Simulation summary

FeCoB (Fmmm, #69) ([010]–[100] shear strain: +4.5%) was studied in GGA-PBEsol, where its average nearest-neighbor distance equals 2.089 angstrom, its min. Fe–1NN distance equals 2.130 angstrom and its maximum first-shell bond length around iron equals 2.690 angstrom.

Within r²SCAN, ordered Ga0.2Al0.8As (Cm, #8) (-2% uniaxial deformation along [001]) is found to have a hole conductivity effective mass (directional harmonic mean) of 0.257 m_0, an energy difference ΔE with respect to the unstrained lattice of 4.079 meV/atom and a uniaxial stress (+ tensile, − compressive) of -2.828 GPa.